{"formula": "langasite-type Ba₃Zn₃(TeO₆)(PO₄)₂", "xc": "r2SCAN+rVV10", "density [g/cm³]": 5.22, "energy above competing phases [meV/atom]": 4, "cohesive energy [eV/atom]": 5.14}
{"formula": "CaMnGeO₄", "sg": "P2₁/c", "xc": "r2SCAN+U", "density [g/cm³]": 4.30, "energy above competing phases [meV/atom]": 57}